Computed values

Compound	Space group	System	Theory	Remark	CQ(⁶⁹Ga) [MHz]	Voronoi atomic spin population ρ [electrons]
wurtzite gallium mononitride	P6_3mc, #186	manganese-vacancy pair (Mn_Ga–Vac_N), charge +2, spin 3/2, about Cs symmetry, nucleus: Ga with 4 N at 1.93 to 1.98 Å, 3.08 Å from the atom with the most spin, mean of 2 alike	DD-PBE0 on HSE06 geometries	may be spin-contaminated	10.8	0.008
β-Ga2O3	C2/m	vacancy of Ga, charge +1, spin 1, on the Ga site with 4 O at a mean 1.84 Å, about C1 symmetry, nucleus: Ga with 6 O at 1.91 to 2.17 Å, 8.55 Å from the atom with the most spin	PBEsol on HSE06 geometries	a lower, rearranged state exists; the state is in doubt	22.7	0.000